We ran hybrid DFT (HSE06) on a neutral vanadium vacancy (Vac_V) (site 2 of 3) in V3SnO8 (P2) (24-atom host supercell, chemical potentials taken from the elemental phases) (remark: doubtful: it includes the strain energy of another functional's geometry) and found that its defect formation energy is 7.74 eV.

We ran SevenNet-0 (machine-learned potential) on a neutral Sc-on-Mg antisite (Sc_Mg) in MgSc2InN (P4/mmm) (30-atom host supercell, chemical potentials taken from the elemental phases) and found that its defect formation energy is -1.05 eV.

We ran OFR2 on a neutral Se-on-Te antisite (Se_Te) (site 3 of 3) in MgZn3SeTe3 (R3m) (32-atom host supercell, chemical potentials taken from the elemental phases) (remark: doubtful: it includes the strain energy of another functional's geometry) and found that its defect formation energy is -0.35 eV.

We ran DFT-LDA on a neutral Pd vacancy (V_Pd) (site 5 of 7) in Pd14CuBi (Amm2) (32-atom host supercell, chemical potentials taken from the elemental phases) (remark: doubtful: it includes the strain energy of another functional's geometry) and found that its defect formation energy is 1.95 eV.

When a neutral Cu vacancy (V_Cu) (7-fold site) in CaCu6Sb4 (P3) (33-atom host supercell, chemical potentials taken from the elemental phases) is calculated with DFT (PBEsol), the defect formation energy is -0.09 eV.

We ran DFT (r2SCAN) on a neutral Zn vacancy (V_Zn) in HgZnSe2 (Pmn21) (32-atom host supercell, chemical potentials taken from the elemental phases) and found that its defect formation energy is 3.24 eV.

When a neutral In vacancy (site 6 of 8) in In8P4As3Sb (Cm) (32-atom cell, from the pure elements) is calculated with PET-OMAD-S (machine-learned potential), the defect formation energy is 3.28 eV.

When a neutral N vacancy (V_N) (site 3 of 3) in Hf3CN2 (P4/mmm) (48-atom host supercell, chemical potentials taken from the elemental phases) is calculated with optB88-vdW (remark: doubtful: it includes the strain energy of another functional's geometry), the defect formation energy is 4.30 eV.

When neutral interstitial H (H_i) in ScNiNO (Pmmm) (32-atom host supercell, chemical potentials taken from the elemental phases) is calculated with DFT-LDA (remark: doubtful: it includes the strain energy of another functional's geometry), the defect formation energy is 0.21 eV.

We ran DFT (r2SCAN) on a neutral Ba vacancy (V_Ba) (6-fold site) in Ba2Cd2Sb3 (C2/m) (28-atom host supercell, chemical potentials taken from the elemental phases) and found that its defect formation energy is 4.11 eV.

We ran GAM on a neutral Se-on-Cu antisite (Se_Cu) in CuMn2Se4 (Fd-3m) (28-atom host supercell, chemical potentials taken from the elemental phases) (remark: doubtful: it includes the strain energy of another functional's geometry) and found that its defect formation energy is 1.76 eV.

When a neutral Mn-on-Pd antisite in SrPdMnGe2 (I-4m2) (25-atom cell, from the pure elements) is calculated with DFT (PBEsol) (remark: doubtful: the cells may be in different spin or electronic states, so their differences needn't come from the stated change), the defect formation energy is 1.13 eV.

When a neutral Ge vacancy (V_Ge) in SnHfGe2O7 (C2) (33-atom host supercell, chemical potentials taken from the elemental phases) is calculated with hybrid DFT (HSE06) (remark: doubtful: two programs disagree under PBEsol), the defect formation energy is 2.81 eV.

We ran PET-OMat-S (machine-learned potential) on a neutral Se vacancy (site 1 of 4) in Hf3Se4Te2 (P3m1) (36-atom cell, from the pure elements) (remark: doubtful: it includes the strain energy of another functional's geometry) and found that its defect formation energy is 3.52 eV.

We ran DFT (PBEsol) on a neutral Ag vacancy in Au5AgGa (P4/mmm) (28-atom cell, from the pure elements) and found that its defect formation energy is 0.70 eV.

We ran DFT (r2SCAN) on a neutral Mg-on-Rh antisite (Mg_Rh) in SrMg2Rh (R3m) (32-atom host supercell, chemical potentials taken from the elemental phases) and found that its defect formation energy is 1.68 eV.

When a neutral Cd vacancy (V_Cd) in cubic perovskite CsCdCl3 (40-atom host supercell, chemical potentials taken from the elemental phases) is calculated with DFT-LDA (remark: doubtful: it includes the strain energy of another functional's geometry), the defect formation energy is 4.48 eV.

We ran DFT-LDA on a neutral Sn-on-Se antisite (Sn_Se) in SnSSe (P63mc) (24-atom host supercell, chemical potentials taken from the elemental phases) (remark: doubtful: a label or description may not fit the structure that was computed) and found that its defect formation energy is 0.69 eV.

When a neutral native K interstitial (K_i) in KTlAu2Te2 (P-3m1) (24-atom host supercell, chemical potentials taken from the elemental phases) is calculated with AM05 (remark: doubtful: it includes the strain energy of another functional's geometry), the defect formation energy is 0.27 eV.

We ran DFT (PBEsol) on a neutral Ga-on-In antisite (Ga_In) (site 1 of 4) in In2Ga2P3As (P1) (32-atom host supercell, chemical potentials taken from the elemental phases) and found that its defect formation energy is -0.36 eV.

We ran DFT (r2SCAN) on a neutral La vacancy (V_La) in LaYS2 (R-3m) (28-atom host supercell, chemical potentials taken from the elemental phases) and found that its defect formation energy is 1.76 eV.

When a neutral Co vacancy (next to 7 Al, 6 Co and 1 Nb) in NbCo6Al5 (Cmmm) (36-atom cell, from the pure elements) is calculated with DFT (PBEsol), the defect formation energy is 1.10 eV.

We ran PET-OMat-S (machine-learned potential) on a neutral Ca vacancy in CaLa2Zn3 (P4/mmm) (24-atom cell, from the pure elements) and found that its defect formation energy is 1.86 eV.

When a neutral Ni vacancy (V_Ni) (4-fold site) in Zr2PtNi3Si4 (P-4m2) (40-atom host supercell, chemical potentials taken from the elemental phases) is calculated with hybrid DFT (HSE06) (remark: doubtful: it includes the strain energy of another functional's geometry), the defect formation energy is 1.39 eV.

We ran r2SCAN+D4 on a neutral As vacancy (V_As) (site 2 of 4) in In4GaAs4Sb (Imm2) (30-atom host supercell, chemical potentials taken from the elemental phases) (remark: doubtful: it includes the strain energy of another functional's geometry) and found that its defect formation energy is 2.96 eV.

We ran DFT (r2SCAN) on a neutral Hf vacancy (V_Hf) (13-fold site) in Co2Hf3Si4 (C2/m) (27-atom host supercell, chemical potentials taken from the elemental phases) and found that its defect formation energy is 3.20 eV.

We ran r2SCAN+SOC on a neutral Ti vacancy (site 1 of 2) in Ti2Co2Cu2GaAl (P-4m2) (32-atom cell, from the pure elements) (remark: doubtful: it includes the strain energy of another functional's geometry) and found that its defect formation energy is 1.54 eV.

When a neutral W vacancy (V_W) in W2TiMoTe8 (P-6m2) (36-atom host supercell, chemical potentials taken from the elemental phases) is calculated with DFT (r2SCAN) (remark: doubtful: it includes the strain energy of another functional's geometry), the defect formation energy is 3.12 eV.

We ran hybrid DFT (HSE06) on a neutral Ti vacancy (V_Ti) (site 1 of 3) in ZrTi3Pt4Si4 (Pm) (24-atom host supercell, chemical potentials taken from the elemental phases) (remark: doubtful: it includes the strain energy of another functional's geometry) and found that its defect formation energy is 3.41 eV.

We ran PET-OMat-S (machine-learned potential) on a neutral Mn-on-Ag antisite in AgMnSe2 (P-3m1) (36-atom cell, from the pure elements) and found that its defect formation energy is -0.30 eV.

When a neutral Al-on-Pt antisite (Al_Pt) in RuCo2PtAl4 (R-3m) (32-atom host supercell, chemical potentials taken from the elemental phases) is calculated with DFT (PBEsol), the defect formation energy is 2.26 eV.

When a neutral P-on-N antisite (site 5 of 7) in Ga6Al2N7P (P3m1) (48-atom cell, from the pure elements) is calculated with DFT (PBEsol), the defect formation energy is 2.28 eV.